* IGZO (space group #160), point defect As_In, ordered structure, +2 charge state: PBEsol (remark: its small supercell probably lowers the symmetry) distance between As and its 4 nearest O neighbours 1.91 Å, As–O bond-stretching stiffness for each of the 4 O atoms closest to As 4.1 eV/Å², separation between arsenic and its 5th closest neighboring oxygen atom 1.91 Å, As–O stretching force constant for the 5th nearest O atom 3.8 eV/Å², separation between arsenic and its 6th closest neighboring oxygen atom 1.93 Å, As–O stretching force constant for the 6th nearest O atom 2.9 eV/Å²
* SiH3(NMe2) adsorbed on hydroxylated bixbyite Y2O3(111), with 3.1 bridging OH per nm², 0.52 intact molecules per nm²: RPBE-D3//r2SCAN+rVV10 (remark: not checked against measurements) E_slab+ads − E_slab − E_ads,free -1.08 eV
* O vacancy near the interface of monoclinic HfO₂(001) on amorphous SiO₂, 0.7 Å into the monoclinic HfO2 from interface 1, at a site bonded to 2 Hf, Fermi level at the VBM of monoclinic HfO2, against O2 molecules: HISS (remark: one site in one model; not checked against measurements) formation energy of the +2 charge state -3.12 eV, formation energy of the +1 charge state 1.35 eV, formation energy of the 0 charge state 6.50 eV
* free-standing Al₂O₃(100) (θ parent phase, C2/m, thickness of 5 cation layers), indices defined for lattice constants 11.8, 2.9, 5.6 Å, nothing adsorbed: one-shot HSE06 on r2SCAN+rVV10 orbitals and geometries (remark: not checked against measurements; the k-mesh can miss a band edge) χ (from bulk CBM, face with higher E_vac) 3.93 eV, electron affinity χ of the lower-E_vac face, referenced to the bulk conduction band minimum 1.31 eV
* gaseous CoCl2(OMe2), name: dichloro(dimethyl ether)cobalt: ωB97M-V//ωB97X-D3(BJ) (remark: not checked against measurements) first vertical ionization energy 9.72 eV, IE_ad 9.23 eV, vertical EA 1.38 eV, adiabatic electron affinity (AEA) with the anion as a loose complex of fragments 1.88 eV, VDE (fragmented anion, loosely held together) 2.91 eV
* neutral Ti atom interacting with a neutral Ru atom in vacuum, lowest-lying state found, measured from the free-atom dissociation limit: scalar-relativistic Hartree-Fock (remark: not checked against measurements) pair interaction energy at an interatomic distance of 0.6 Å 937.8 eV, pair interaction energy at an interatomic distance of 0.7 Å 531.9 eV, pair interaction energy at an interatomic distance of 0.8 Å 299.6 eV, pair interaction energy at an interatomic distance of 0.9 Å 173.7 eV, pair interaction energy at an interatomic distance of 1 Å 103.3 eV, pair interaction energy at an interatomic distance of 1.1 Å 62.21 eV
* SiHI on Si-terminated NbSi₂(101̄2): rev-vdW-DF2 adsorbate net charge from Bader charge analysis -0.40 e, adsorption-induced work function shift Δφ for a surface area of 1.53 nm² per adsorbate 0.01 eV, highest adsorbate normal-mode frequency (harmonic approximation) 1375 cm-1
* heavily doped GaAs (F-43m) with 3.7% substitution of Ga by Mg ([Mg] = 8.1×10²⁰ cm⁻³), neutral dopants in a periodic supercell, undoped r2SCAN lattice parameters: r²SCAN mean Δa/a_0 (free cell) 0.183 %, linear lattice dilation per unit dopant density 2.25 Å³
* wurtzite-type AlN with zinc substituted on 16.7% and zirconium on 16.7% of the cation sites, (0001) film, biaxial strain ε = +3%, one Al₃₂Zn₈Zr₈N₄₈ quasirandom cell, no domain walls: PBEsol (remark: not checked against measurements) piezoelectric modulus e33 3.14 C/m2, piezoelectric modulus e31 -0.52 C/m2, piezoelectric modulus e15 -0.14 C/m2, piezoelectric stress constant e31,f of a clamped thin film -2.50 C/m2
* Sc_Ga–V_N pair at the 180° domain wall lying in the (213̄0) plane of wurtzite GaN, IDB* model, kink interval 2½ cells, step mechanism: kink motion, charge: +1, sites: (0.333, 0.667, 0) and (-0.333, 0.333, 0) in nonpolar parent cell coordinates, wall area per defect: 87 Å²: LDA on r2SCAN+rVV10 geometries (remark: not checked against measurements) barrier to domain-wall motion in the defect-free reference, same wall area 1.146 eV
* amorphous multicomponent oxide with In, Ga and Zn cations in a mole ratio of 5:1:6, Zn atom (bonded to 4 O; to 5 O without the defect; 3.64 Å from the defect) at an O vacancy holding two H (charge 0; as two H on metals; the missing O was bonded to 2 In and 1 Ga; nearest metals Ga at 1.8 Å, In at 2.1 Å, Zn at 3.0 Å, In at 3.2 Å and Zn at 3.4 Å): r²SCAN (remark: such values missed their lab check; a learned potential made the glass; includes a lasting rearrangement of the glass) zinc-67 quadrupolar coupling C_Q 18.5 MHz, EFG tensor asymmetry 0.40
* gaseous Si(NH2)(NMe2)2, name: amidobis(dimethylamido)silicon: ωB97M-V//ωB97X-D3(BJ) Si 3p weight in the excess-electron MO of the relaxed anion 43 %, N 2p weight in the excess-electron MO of the relaxed anion 22 %, Si 3s weight in the excess-electron MO of the relaxed anion 20 %, H 1s weight in the excess-electron MO of the relaxed anion 7 %, RMS radius of the excess-electron orbital in the relaxed anion 2.0 Å
* H⁻ formation from gaseous SnHF₂ by electron-induced ion-pair dissociation, leaving SnF₂⁺: r2SCAN-D4//ωB97X-D3(BJ) (remark: not checked against measurements) thermodynamic threshold (T = 0 K) 11.15 eV
* clean AlN(101̄0) slab, S atom (in F3S; bonded to 3 F, and to N of the surface) of reacted SF6 (split into F3S (on N) and 3 × F (on Al)), adsorption density 1.08 nm⁻²: r2SCAN ΔSCF on r2SCAN+rVV10 geometries (remark: its lab check passed, but had no case like this; other products may be lower; less sure, as electrons probably drifted into a level that the hole pulls down; functionals disagree widely) S 2p3/2 core-level binding energy (CLBE, from the surface's pre-adsorption vacuum level, aligned to one measured peak) 176.67 eV
* cubic gallium monoarsenide, point defect C_Ga, charge state q = 0, spin S = 1/2, defect density 1×10²⁰ cm⁻³, relaxation time approximation at 300 K: PBEsol (partly with r2SCAN force constants) + T-matrix and Boltzmann transport (remark: the same calculation in r2SCAN missed its lab check; leaves out scattering by the defect's spin or reorientation; the change in the bonds probably reaches beyond the atoms calculated; from a small supercell, whose images affect the defect strongly) frequency below which phonons contribute 50% of κ_L 1.4 THz, cutoff phonon mean free path for 50% accumulation of κ_lat 260 nm
* atomic chlorine overlayer on the silicon-terminated (210) face of HfSi (unit cell with b < c < a), slab cell with a surface area of 1.07 nm²: RPBE//rev-vdW-DF2 (remark: not checked against measurements; at best metastable in rev-vdW-DF2; may be far too high, as forms that rebuild the surface were set aside) integral formation energy per adsorbate at 13.1 nm⁻², referred to gaseous Cl₂ -0.85 eV
* amorphous In₂O₃, O atom (neighbours In at 2.10 Å (which has 5 O), In at 2.17 Å (5 O), In at 2.27 Å (5 O), In at 2.39 Å (6 O); 2.72 Å from the defect) at an O vacancy (charge 0; the missing O was bonded to 4 In; nearest metals In at 2.0 Å, In at 2.0 Å, In at 2.4 Å, In at 2.7 Å and In at 4.0 Å), 1 eV line broadening, absolute energy scale set by the measured peak of ZnO: r2SCAN with a full core hole (remark: such values missed their lab check; a learned potential made the glass; it may ionize in a larger cell) O K-edge absorption threshold (taken at a cross-section of 0.25 Mb) 531.36 eV, E_centroid (O K-edge XAS, 528–548 eV) 537.94 eV, energy of the 1st of 3 peaks in the oxygen K-edge X-ray absorption spectrum 533.4 eV, energy of the 2nd of 3 peaks in the O K-edge XANES 538.0 eV, photon energy at the 3rd of 3 O K-edge absorption maxima 544.8 eV
* I atom transfer from adsorbed AlCl₂I to the Al-terminated Al₃Ta(110) surface, leaving AlCl₂*: r2SCAN+rVV10//rev-vdW-DF2 (remark: this method puts whole depositions too far uphill) reaction energy for separately adsorbed reactants and products 0.40 eV
* Ca interstitial in a-AlN, in the 0 charge state, mean over the most stable site of each cell: HSE06 on r2SCAN geometries (remark: not checked against measurements; a learned potential made the glass) E_sol (ref. free Ca atom) -1.36 eV
* diamond cubic Si (space group Fd-3m), As on Si's site next to interstitial N, in its lowest form at each charge: r²SCAN (remark: the pair may not be bound; one charge would lose its carrier to a band) transition level (2+/0) above E_v -0.07 eV, dε(+2/0)/dP, referenced to the VBM 6 meV/GPa, ∂(E_CBM − ε(+2/0))/∂P -24 meV/GPa
* (2×2)-O_hcp/Ru(0001) at θ_O = 0.25, surface Ru atom (bonded to H and 9 Ru; 1.2 Å below the adsorbate-free surface's top heavy atom; one of 2 alike) beside reacted SiH3(NMe2) (split into C2H7NSi (on Ru) and 2 × H (on Ru)), adsorption density 0.99 nm⁻²: RPBE ΔSCF on r2SCAN+rVV10 geometries (remark: its lab check passed, but had no case like this; other products may be lower) E_B(Ru 3d5/2) (E_F = 0, calibrated to one experimental line) 279.55 eV, Ru 3d5/2 relative binding energy (substrate line set to zero) -0.45 eV
* bare CoSi₂(111) slab whose topmost trilayer is Si–Co–Si, C atom (bonded to 3 H and C) of intact adsorbed EtOH, adsorption density 0.91 nm⁻²: PBEsol ΔSCF on r2SCAN+rVV10 geometries (remark: its lab check passed, but had no case like this; the hole is probably overscreened in this small cell) E_B(C 1s) (E_F = 0, calibrated to one experimental line) 285.53 eV
* Dy-doped wurtzite AlN with Dy on 33.3% of cation sites, no applied stress, one quasirandom Al₃₂Dy₁₆N₄₈ supercell, lowest-energy route found for polarity inversion of 48 f.u., path unconstrained: HSE06 on r2SCAN+rVV10 geometries (remark: not checked against measurements) polarization switching barrier 21.9 meV per formula unit
* planar-constrained hexagonal h-AlN with 16.7% of the cations replaced by Be and 16.7% by Hf, zero stress, one Al₃₂Be₈Hf₈N₄₈ special quasirandom structure (SQS): r2SCAN+rVV10 effective coordination number (ECN) of N 4.1, mean bond length of nitrogen atoms 1.939 Å
* H₃O⁺-assisted hydrolysis of Ga(OH)₂(H₂O)–PH₂ (a cluster mimicking GaP) at the Ga–P bond in water, no further explicit waters, etchant at 1 mol/L, hydrolysis: r2SCAN-D4/SMD//B3LYP-D4 (remark: this method missed its lab check; includes the metal's uptake of water; the metal may hold too few waters; with so few waters the separated reactants lie too high, so the etchant seems too reactive) relative Gibbs energy of the pre-reactive complex (25 °C, separated reactants as zero) -63.6 kJ mol⁻¹, Gibbs energy of the first transition state relative to the separated reactants (2 H transfers, 25 °C) 1.6 kJ/mol, Gibbs free energy of the intermediate (bond intact, no new ligand other than water on the metal) relative to the separated reactants at 25 °C -53.3 kJ mol⁻¹, free energy of the second transition state (Ga–P bond breaking) relative to the isolated reactants at 25 °C -39.9 kJ mol⁻¹, Gibbs free energy of the product complex relative to the separated reactants at 25 °C -46.0 kJ mol⁻¹
* Al(CH3CH(CH2)CH3)2(EtCp) adsorbed on Al/Co-terminated CoAl(110): r2SCAN+rVV10//rev-vdW-DF2 (remark: the same calculation in rev-vdW-DF2 missed its lab check on binding energies; the program warned about an electronic state; the slab's lower magnetic state isn't used) harmonic-oscillator adsorption free energy at 10 Pa, 200 °C -2.00 eV, harmonic-oscillator adsorption free energy at 10 Pa, 300 °C -1.66 eV, harmonic-oscillator adsorption free energy at 10 Pa, 400 °C -1.32 eV
* clean GaN(112̄0) surface, reaction SiH2Cl2(g) → SiH2Cl* + Cl* (dissociative adsorption; SiH2Cl goes to the N atom and Cl to the Ga atom) at two bonded surface atoms (bare Ga and bare N), A_cell = 1.14 nm²: HSE06-D3(BJ)//r2SCAN+rVV10 (remark: its k-points omit Γ, so the gap may be too wide) computed initial band gap E_g of the thin slab with its surface states 3.94 eV, slab HOMO energy vs. vacuum before reaction -6.65 eV, energy of the slab's lowest unoccupied state relative to the vacuum level before reaction -2.70 eV, computed HOMO–LUMO gap of the thin slab with adsorbed reaction products (including surface states) 3.87 eV
* O-doped monolayer MoS₂, O substituting for S at 0.7 nm⁻², reaction S(surface) + H2O(g) → O(surface) + H2S(g), 1.40 nm² slab cell: r2SCAN+rVV10 (remark: not checked against measurements) mean reaction energy between zero coverage and this coverage 1.10 eV
* Cl in place of one Si atom in the top plane of the Mo/Si-terminated tetragonal MoSi2(110) surface, structural relaxation displaces chlorine from the site: r2SCAN+rVV10 on rescaled rev-vdW-DF2 geometries (remark: the same calculation in rev-vdW-DF2 missed its lab check on pure metals) E_sub (Cl from HCl(g) − ½H₂(g), Si to Si(s)) -0.35 eV, E_seg (vs. equivalent site 4.5 Å deep, negative when this site is preferred) -4.60 eV
* uncharged aqueous species [SeO₂(OH)₂], tetrahedral geometry, singlet state: B3LYP-D4/C-PCM with no outer waters highest harmonic vibrational frequency 3656 cm-1
* shandite-type Tl₂Pd₃S₂, structure optimized with r2SCAN: r2SCAN + Boltzmann transport with a constant mean free path (remark: this method missed its lab check; a component's sign depends on the scattering that is assumed; the bands' parts of the mean Hall coefficient nearly cancel, so unequal scattering could change even its sign) weak-field ordinary Hall coefficient at 295 K with the magnetic field along the a axis -6.67 ×10⁻¹⁰ m³/C, ordinary weak-field Hall coefficient at 295 K with the field along the c axis (negative for electron-like carriers) -1.42 ×10⁻¹⁰ m³/C, 295 K ordinary Hall coeff. (low field, avg. over directions, − for electrons, + for holes) -4.92 ×10⁻¹⁰ m³/C
* clean platinum (111) surface, reaction [C6H7N]* + Ru(tmm)(CO)3 → [C6H7N]Ru(tmm)(CO)2* + CO (Ru(tmm)(CO)3 = tricarbonyl(trimethylenemethane)ruthenium) at a full inhibitor layer of aniline (bound by aniline → aniline*; 1.8 per nm²), 1.67 nm² surface unit cell, gas-phase pressure of 10 Pa: transition-state theory on rev-vdW-DF2//r2SCAN+rVV10 (remark: not checked against measurements; a spectator ligand has slipped on or left its metal; an unconfirmed saddle; with estimated vibrations) Arrhenius activation energy for reaction from the adsorbed state (250 °C) 0.57 eV, common logarithm of the forward reaction rate coefficient (per second, from the adsorbed state) at 250 °C 7.7, log10(k_rev/s⁻¹) at 250 °C -1.4, log10 of the one-way (forward) rate per site in s⁻¹ at 250 °C, with no reverse reaction -1.3